{"formula": "m-ZrO2(-111) hydroxylated with 4.5 bridging OH nm⁻²", "case": "reaction [C4H9S]* + MoO2Cl2 → Cl* + [C4H9S]MoO2Cl at a full inhibitor layer of butanethiol (bound by BuSH + OH* → C4H9S* + H2O; 3.0 per nm²), less one molecule per cell,, 1.33 nm² surface unit cell", "xc": "r2SCAN+rVV10", "remark": "not checked against measurements", "net reaction energy with reactants and products at infinite separation [eV]": 0.08}
{"formula": "IrO2", "sg": "P42/mnm", "case": "Ru diffusion by exchange with a vacancy, replacing iridium, with an iridium-site vacancy as its partner", "xc": "r2SCAN", "Bader charge on Ru in the most stable configuration [e]": 2.00, "local magnetic moment on Ru in the most stable configuration [μ_B]": 1.03, "relaxation volume Ω_rel of the lowest-energy state [Å3]": -3.1, "shortest Ru-O distance in the lowest-energy state [Å]": 1.86}
{"formula": "Si", "case": "pair made of H in an interstitial position and a Sb substitutional, net magnetization 0 μB (q = +2), 1 μB (q = +1)", "xc": "HISS", "remark": "one charge is never the lowest (negative U); the pair isn't bound at some charges; such values missed their lab check", "ΔE_rel at q = +2, initial geometry q = +1 [eV]": 0.08, "dimensionless Huang–Rhys coupling constant S for the defect relaxing in charge state +2 from its charge +1 geometry": 2.9, "effective vibrational energy ħΩ of the charge +2 state along the +2/+1 configuration coordinate [meV]": 28, "ΔE_rel at q = +1, initial geometry q = +2 [eV]": 0.08, "dimensionless Huang–Rhys coupling constant S for the defect relaxing in charge state +1 from its charge +2 geometry": 2.8, "effective vibrational energy ħΩ of the charge +1 state along the +2/+1 configuration coordinate [meV]": 28}
{"formula": "interfacial In in the Cu(111)/Ti-TiN(111) coincidence interface (Ti-terminated TiN)", "case": "substituting for Cu 1.1 Å from the interface plane, one solute atom per 0.66 nm², matched at 4:3 surface cells, rotated by 30°, TiN strained by -2.4% and -2.4%", "xc": "r2SCAN", "remark": "not checked against measurements; an idealized interface, with no sites tried inside the TiN", "impurity segregation energy with respect to the substitutional position in bulk Cu (negative = attractive) [eV]": -0.15}
{"formula": "isolated neutral Mg–Tc diatomic system", "case": "pair energy minus the sum of the isolated-atom energies, lowest state found", "xc": "scalar-relativistic MP2", "remark": "not checked against measurements; less sure, as one determinant describes the pair poorly", "interaction energy at a separation of 0.7 Å [eV]": 340.9, "interaction energy at a separation of 0.9 Å [eV]": 143.7}
{"formula": "gas-phase dissociation FeH2(CO)2⁺ (rearranged) → FeH2(CO)⁺ (rearranged) + CO", "xc": "ωB97M-V//ωB97X-D3(BJ)", "remark": "not checked against measurements; unsure, as CCSD(T) disagrees", "ΔE_diss(0 K) [eV]": 1.08}
{"formula": "EtCpH adsorbed on the Ir(111) surface", "case": "EtCpH: 1-ethylcyclopentadiene", "xc": "optB88-vdW//rev-vdW-DF2", "remark": "the same calculation in rev-vdW-DF2 missed its lab check on binding energies", "adsorption Gibbs free energy ΔG_ads(T, p) at T = 200 °C and p = 10 Pa, harmonic approximation [eV]": -0.97, "adsorption Gibbs free energy ΔG_ads(T, p) at T = 300 °C and p = 10 Pa, harmonic approximation [eV]": -0.66, "adsorption Gibbs free energy ΔG_ads(T, p) at T = 400 °C and p = 10 Pa, harmonic approximation [eV]": -0.35}
{"formula": "wurtzite AlN co-doped with Zn (16.7% of cation sites) and Hf (16.7% of cation sites)", "case": "single-domain (0001) epitaxial film, -1% biaxial strain, alloy modeled by one Al32Zn8Hf8N48 SQS", "xc": "PBEsol", "remark": "not checked against measurements", "e33 [C m⁻²]": 1.95, "e31 [C m⁻²]": -0.72, "e15 [C m⁻²]": -0.39, "substrate-clamped piezoelectric coefficient (e31,f) [C m⁻²]": -1.62}